DFT results

Q: What does HSE give for ordered Ta0.5Nb0.5Pt (C2/m)?
A: The heat of formation is -0.75 eV atom⁻¹.

Q: What does RPA@r²SCAN give for CdScSbTe (R3m)?
A: The heat of formation is -0.54 eV atom⁻¹.

Task: estimate the r²SCAN result for AlTaO4 (I41/a).
Answer: heat of formation -3.15 eV atom⁻¹

Task: estimate the DFT-LDA result for Cu3PTe4 (P-43m).
Answer: heat of formation 0.05 eV atom⁻¹

Task: estimate the GGA-PBEsol result for CsRbCaCl2Br2 (I4mm).
Answer: heat of formation -2.16 eV atom⁻¹

Q: What does GGA-PBEsol give for Hf2SnPtS8 (C2/m)?
A: The heat of formation is -0.95 eV atom⁻¹.

Q: What does r²SCAN give for Ag3Cl2At (Imm2)?
A: The heat of formation is -0.51 eV atom⁻¹.

Task: estimate the TM result for InAlSe2Te (Cm) (remark: doubtful: it includes the strain energy of another functional's geometry).
Answer: heat of formation -0.51 eV atom⁻¹

Task: estimate the r²SCAN result for CaTi2S5 (C2).
Answer: heat of formation -1.58 eV atom⁻¹

Task: estimate the r²SCAN result for BaGa2O4 (I41/a).
Answer: heat of formation -2.12 eV atom⁻¹

Task: estimate the GGA-PBEsol result for RaBi2O6 (P-31m).
Answer: heat of formation -1.40 eV atom⁻¹

Q: What does GGA-PBEsol give for Y2Pt2Ag (Immm)?
A: The heat of formation is -0.93 eV atom⁻¹.

Q: What does GGA-PBEsol give for MgLaPd2Si (I-4m2)?
A: The heat of formation is -0.71 eV atom⁻¹.

Q: What does r²SCAN+rVV10 give for ordered ZnSiP1.5Sb0.5 (C2) (remark: doubtful: it includes the strain energy of another functional's geometry)?
A: The heat of formation is -0.25 eV atom⁻¹.

Task: estimate the HSE result for In6Si5 (R-3c).
Answer: heat of formation 0.27 eV atom⁻¹

Q: What does SOGGA give for ordered Cd0.25Hg0.75S0.75Se0.25 (R3m)?
A: The heat of formation is -0.27 eV atom⁻¹.